A neutral Rh vacancy in TiRhCo4 (space group F-43m) (24-atom cell) was studied in optPBE-vdW (remark: doubtful), where its DOS within ~0.4 eV of EF equals 1.322 states/eV per atom, its degree of spin polarisation around EF equals -55.24 %, its total spin moment per cell equals 22.98 Bohr magnetons and its highest spin moment of any atom equals 1.515 Bohr magnetons. Within HSE, a (010) slab of monoclinic BiAgSrSe3 (space group P2_1/m, No. 11) (film 8.4 angstroms in thickness) is found to have a calculated bandgap energy of 2.0 eV. Within PET-OMat-S (machine-learned potential), zirconium-site niobium in monoclinic Zn9Zr2Y (space group C2/m, No. 12) (on 1 of 6 sublattice sites) is found to have a ΔE_sub of 0.6 eV. rhombohedral Al3Pd4Ti (space group R-3m, No. 166) was studied in r2SCAN+SOC (remark: doubtful: it includes the strain energy of another functional's geometry), where its formation energy per atom equals -0.8 eV atom⁻¹. The (110) surface of Mg2YAg (space group F-43m) (9.9 Å film) was studied in GGA-PBEsol, where its vacuum work function equals 3.5 eV. Within r2SCAN+D3(BJ), the neutral lithium interstitial in tetragonal RbO8 (space group P4/mmm, No. 123) (supercell size: 36 atoms) is found to have a largest displacement of a host atom of 0.483 Å. Within r²SCAN, orthorhombic Y2S2Te (space group Immm, No. 71) is found to have a G_VRH of 24.78 GPa, an E_VRH of 63.95 GPa, a Poisson's ratio (Hill) of 0.290, a polycrystalline longitudinal sound velocity of 4.552 km/s, a transverse acoustic velocity vT in polycrystalline form of 2.473 km/s and an elastic Debye temperature θD of 263.5 K. Within r2SCAN-L, antimony-site phosphorus in rhombohedral ZnLaSbS (space group R-3m, No. 166) (on 1 of 8 sublattice sites) (remark: doubtful: it includes the strain energy of another functional's geometry) is found to have a ΔE_sub of 0.0 eV. Within r2SCAN+rVV10, Mn substituting for Mo in Nb3Mo (space group Fm-3m) (1 in 8) is found to have a ΔE_sub of 0.6 eV. Within TM, monoclinic niobium triselenide (space group P2_1/m, No. 11) is found to have a DOS within ~0.4 eV of EF of 0.332 states/eV per atom. orthorhombic AlInS3 (space group Cmc2_1, No. 36) was studied in MACE-MPA-0+D3(BJ) (machine-learned potential), where its volume per atom equals 22 Å³/atom. A (101) slab of tetragonal Ra2TeH2 (space group I4/mmm, No. 139) (film 4.2 angstroms in thickness) was studied in HSE, where its ionization potential equals 3.6 eV. Within GAM, tetragonal Zr3HfN4 (space group P4/mmm, No. 123) is found to have a DOS within ~0.4 eV of EF of 0.343 states/eV per atom. Within MS-PBEl, neutral antisite arsenic on the antimony sublattice in orthorhombic Al5P2AsSb2 (space group Imm2, No. 44) (vs. pure elements, 70 atoms/cell) (remark: doubtful: it includes the strain energy of another functional's geometry) is found to have a ΔEf of -0.9 eV. A (010) slab of orthorhombic NaKC2 (space group Pnma, No. 62) (film 13.6 angstroms in thickness) was studied in HSE, where its average nearest-neighbor distance ⟨dNN⟩ equals 1.990 Å, its film thickness (nucleus to nucleus) equals 11.52 Å and its minimum nearest-neighbour distance equals 1.253 Å. The (001) surface of Ca2AsH (space group P4/nmm) (8.1 Å film) was studied in N12, where its ionization potential equals 2.7 eV.